According to HSEsol, a freestanding sheet of HI2La has an EA of 2.9 eV.